Calculated properties

| Crystal | Space group | System | Theory | Remark | Result |
|---|---|---|---|---|---|
| the reaction CH3CH2I* → C2H5* + I* on Ru(0001) precovered with 1.3 dmbd per nm² | - | 1.59 nm² cell, dmbd: 2,3-dimethylbutadiene | rev-vdW-DF2 | this method missed its lab check on clean surfaces' barriers; the clean surface's cell may differ in width; further bonds break past the saddle | change in transition-state energy from the clean surface, with both energies relative to the gas 0.21 eV |
| one H2 molecule on free-standing graphene with a trivacancy | - | - | r2SCAN+rVV10 | r2SCAN+rVV10 missed its lab check on the few such cases measured; the molecule can also react with the sheet | ΔE_ads in the physisorption well (negative when bound) -0.054 eV |
| amorphous indium-gallium oxide (3:1 In:Ga) | - | O atom (bonded to 3 In and 1 Ga; 3.83 Å from the defect) at interstitial H (charge +1; as a hydroxyl; nearest metals In at 2.4 Å, In at 2.6 Å, Ga at 2.8 Å, In at 2.8 Å and In at 3.0 Å) | r²SCAN | such values missed their lab check; a learned potential made the glass; includes a lasting rearrangement of the glass | C_Q(¹⁷O) 3.07 MHz; η_Q 0.48 |
| cubic zinc sulphide | - | aluminum-for-zinc substitution next to an aluminum-for-zinc substitution, charge-state-specific ground-state geometry | DD-r2SCAN | not checked against measurements | V_rel (q = 0) 0.8 Å3; lower bound over defect orientations of the formation energy change per unit tensile biaxial strain in the (001) plane, defect charge 0 -16 meV/%; maximum dE_f/dε over defect orientations for biaxial tensile strain in the (001) plane, charge state 0 23 meV/%; strain derivative of the defect formation energy for uniaxial stress along [110] (tensile strain positive), charge state 0, minimum over defect orientations -8 meV/%; strain derivative of the defect formation energy for uniaxial stress along [110] (tensile strain positive), charge state 0, maximum over defect orientations 25 meV/% |
| amorphous indium-gallium oxide (1:5 In:Ga) | - | O atom (bonded to 2 In and 1 Ga at 1.86 to 2.13 Å), defect-free, melt-quenched sample 8 | HSE06 on r2SCAN geometries | such values missed their lab check; a learned potential made the glass | C_Q(¹⁷O) 5.40 MHz |
| the reaction cyclo[C(CH3)(SiCl2)CHCHCHCH]* → (MeCp)* + SiCl2* on Sc/Si-terminated ScSi(010) (axes c < a < b) | - | - | harmonic transition-state theory on RPBE//rev-vdW-DF2 | the path may rise further; the barrier may be far too high, as the path may not begin at the reactant's lowest pose; only an estimate, as no saddle converged; further bonds break past the saddle | log10(k_f/s⁻¹) at 200 °C 13.0; log10(k_f/s⁻¹) at 300 °C 13.1; log10(k_f/s⁻¹) at 400 °C 13.1; log10 of the reverse reaction rate per site in s⁻¹ at unit coverages and 300 °C -0.2 |
| m-HfO2(-111) surface, modified from bare by replacing O with 2 F (10.7 nm⁻²) | - | recoil ejection of HfF2 from the surface, whole HfF2 group kicked along the outward surface normal, 4 Hf–F bonds to the surface, group's Hf atom 1.63 Å below the topmost atom, 1.31 nm² cell, 0 K | r2SCAN+rVV10 on r2SCAN geometries | not checked against measurements | energy cost of removing a neutral HfF2 group with both fragment and surface held rigid 16.02 eV |
| the gas-phase dissociative electron attachment e⁻ + CoCp(PMe3) → Co(PMe3)⁻ (as loosely held pieces) + Cp | - | - | B2GP-PLYP-D3(BJ)//ωB97X-D3(BJ) | not checked against measurements | thermodynamic threshold energy at 0 K 4.01 eV |
| interstitial H near the interface of HfO2/SiO2 on Si(110) | - | 6.5 Å into the Si from interface 1, the upper (110) face of Si against SiO2, bonded to 2 Si at charge +1, bonded to 1 Si at charge -1 | HSE | one site in one model; a metastable level; this method missed its lab check; includes rebonding | ε_vert(-1→0) − E_V(Si) 0.27 eV; ionic relaxation energy in charge state 0 after a vertical transition from charge state -1 0.32 eV; mass-weighted atomic displacement on charge capture or emission, ΔQ (0/-1) 5.3 amu^½ Å |
| HfB2 | P6/mmm | Pt on Hf's site, rich limits set by the pure elements or spontaneous vacancies, ignoring other compounds | r²SCAN | not checked against measurements; may not be converged with the cell's size | defect formation energy of dissolved Pt, Hf-rich chemical potentials, bulk Pt reference 5.77 eV; defect formation energy of dissolved Pt, B-rich chemical potentials, bulk Pt reference 2.56 eV |
| Mg3CdTe4 | P-43m | P on Mg's site, an ordered alloy | DD-RSH-CAM | a charge may not be stable | highest stable charge state 3 e; lowest stable net charge -3 e |
| interstitially incorporated W in amorphous W50Si20N30 | - | optimized from starting points in the largest free-volume pockets, avg. over sites | r²SCAN | this method missed its lab check; a learned potential made the glass; an estimate, as the glass settled further at some sites; other atoms move most in some hops; single hops understate the barrier to diffusion | insertion energy at the transition state of the easiest hop, with respect to bulk W 2.47 eV |
| clean GaSb(110) | - | etch step *SbH2 + *SbH → *Sb + SbH3(g) (SbH3 forming from SbH2 and a neighbouring SbH; once the site has reacted with 3 HCl), A_cell = 1.58 nm² | rev-vdW-DF2//r2SCAN+rVV10 | not checked against measurements; the initial surface may have a lower form; the path doesn't form the gaseous product | activation energy barrier 1.22 eV |
| a single Ti adatom on Zn(0001) | - | - | GGA-PBEsol | the same calculation in r2SCAN+rVV10 missed its lab check on metal adatoms; functionals disagree on its spin | energy of adsorption from the free atom (negative for stable adsorption) -3.277 eV |
| hydroxylated α-cristobalite SiO2(101) (single silanols, 4.9 OH/nm²) | - | band of the torsion of OH bonded to Zr (one mode per cell) at the reacting site before the step Zr-O-H* + HfCl4 → Zr-O-HfCl3* + HCl (earlier: ZrCl4 binds at O-H and loses Cl as HCl, then H2O replaces the grafted group's Cl with OH, releasing HCl (three times)), 1.6 nm² per periodic cell | GGA-PBEsol | such values missed their lab check in r2SCAN+rVV10; less sure, as it couples to atoms that were held | harm. freq. 412 cm⁻¹ |
| gas-phase silylation Pt(CH3)3Cp + SiH4 → Pt(SiH3)(CH3)2Cp + CH4 | - | - | transition-state theory with Eckart tunneling on r2SCAN-D4//ωB97X-D3(BJ) | not checked against measurements; part of the path wasn't followed, so the barrier may be higher; a lower saddle may exist; one step's saddle wasn't found in DFT | log10 of the bimolecular rate constant in cm³/(molecule·s) at 100 °C (high-pressure limit) -31.0; log10 of the bimolecular rate constant in cm³/(molecule·s) at 200 °C (high-pressure limit) -27.4; log10 of the bimolecular rate constant in cm³/(molecule·s) at 300 °C (high-pressure limit) -25.0; log10 of the bimolecular rate constant in cm³/(molecule·s) at 400 °C (high-pressure limit) -23.3 |